Simulation summary

Calculations on magnesium vanadium oxide (MgV2O5) (Cmcm) (+2.4% uniaxial strain along [001], other dimensions held) with HSE yield a net magnetization of 0.25 μ_B/atom.